{"formula": "Na3LiTeO5", "sg": "P-1", "xc": "r2SCAN+rVV10", "heat of formation [eV atom⁻¹]": -1.80}
{"formula": "intermetallic Gd2Ni2Al", "sg": "#71", "xc": "r2SCAN meta-GGA", "heat of formation [eV atom⁻¹]": -0.47}
{"formula": "yttrium bismuth zirconium oxide YBi15Zr16O56", "sg": "#166", "xc": "r2SCAN meta-GGA", "theoretical density [g/cm³]": 7.41, "decomposition energy ΔEd (compound minus competing phases) [meV per atom]": 65, "cohesive energy (E_coh) [eV atom⁻¹]": 5.91}
{"formula": "lanthanum tantalum silicide LaTaSi3", "sg": "#194", "case": "(10-13)-oriented surface", "xc": "r2SCAN meta-GGA", "E_surf [J m⁻²]": 1.57}
{"formula": "intermetallic SrMg4In8 (100)", "sg": "#139", "xc": "r2SCAN meta-GGA", "H2 adsorption energy ΔE_ads in the molecular state from r2SCAN [eV]": -0.09}
{"formula": "zirconium nitride Zr5N2", "sg": "#15", "case": "(100)-oriented surface", "xc": "r2SCAN meta-GGA", "remark": "on the first side of (100), next to Zr", "H2O dissociated-state energy with the fragments next to each other (r2SCAN meta-GGA) [eV]": -3.82}
{"formula": "chromium beryllium tin antimonide CrBe7Sn8Sb16", "sg": "#82", "xc": "HSEsol", "theoretical density [g/cm³]": 5.64, "decomposition energy ΔEd (compound minus competing phases) [meV per atom]": 43}
{"formula": "Os2Pt", "sg": "Cmcm", "case": "(010) surface", "xc": "r2SCAN meta-GGA", "electron work function [eV]": 5.54}
{"formula": "intermetallic ScNiCu (021)", "sg": "#63", "case": "nonmagnetic calculation", "xc": "r2SCAN meta-GGA", "electron work function [eV]": 3.35}
{"formula": "cesium cadmium telluride Cs3CdTe3", "sg": "#12", "case": "neutral vacant tellurium site (VTe)", "xc": "r2SCAN+rVV10", "change in total supercell magnetisation on introducing a vacancy [Bohr magnetons]": 0.00}
{"formula": "silver zinc gallium selenide AgZnGaSe3", "sg": "#8", "xc": "r2SCAN+rVV10", "modulus of elasticity in shear [GPa]": 21, "modulus of elasticity [GPa]": 57}
{"formula": "titanium gallium carbide Ti8GaC4", "sg": "#87", "case": "selenium interstitial defect (Se(i))", "xc": "r2SCAN meta-GGA", "E_bind (single Se interstitial) [eV]": 0.16, "ΔV_rel(Se_i) [Å3]": 22.7, "ΔM_tot of the cell on adding one Se atom [Bohr magnetons]": 0.00}
{"formula": "rubidium indium oxide Rb2In4O7", "sg": "#162", "case": "(11-20)-oriented surface", "xc": "r2SCAN meta-GGA", "E_surf [J m⁻²]": 0.85}
{"formula": "tin selenide Sn5Se7", "sg": "#12", "case": "element: Sn", "xc": "r2SCAN+rVV10, calibrated", "¹¹⁹Sn Mössbauer isomer shift [mm/s]": 2.73}
{"formula": "copper rhodium telluride CuRhTe4", "sg": "#10", "case": "(100)-oriented surface", "xc": "r2SCAN meta-GGA", "E_surf [J m⁻²]": 0.24}
{"formula": "intermetallic LaPtAu2", "sg": "#15", "xc": "r2SCAN+rVV10", "average volume per atom [Å3/atom]": 21.3}